DFT results

r²SCAN predicts that Sn7Ni2Nd3 [Cmmm] has a density of 7.95 g/cm³, a formation energy ΔE_cp relative to the most competing phases of 19 meV per atom and a DOS(E_F) of 0.29 per eV per atom.
r²SCAN+rVV10 predicts that Ne_i in ordered Mg0.5Hg0.5Se0.5S0.5 [R3m] has a Ne–host binding energy for a single guest atom of -0.73 eV, a relaxation volume Ω_rel of an interstitial neon atom of 9.1 Å^3 and a change in the cell's net magnetic moment due to a single neon interstitial of 0.00 μB.
r²SCAN+rVV10 predicts that AlZn2O2N [Cmc2_1] has a bulk modulus K of 172 GPa.
HSE06 predicts that cubic sodium tungstate has a computed minimum direct energy gap of 6.76 eV and a computed band gap with SOC of 6.75 eV.